Simulation summary

According to PBEsol ΔSCF on r²SCAN geometries, the point defect Cu_Zn in ZnSe (charge -1, atom: Zn with 4 Se at 2.42 to 2.47 Å, 4.0 Å from the defect) (remark: such values missed their lab check, which had only other elements) has a Zn 2p core-level shift (CLS) referenced to the ideal bulk crystal of -0.38 eV.